Simulation summary

Ag7Hg4AlSn3TcTe8Se8 [P1] by r2SCAN+rVV10 → formation energy -0.18 eV/atom
KPtSr2YZn3 [Cm, No. 8] by r2SCAN+rVV10 → shear modulus 8 GPa, Young's modulus 21 GPa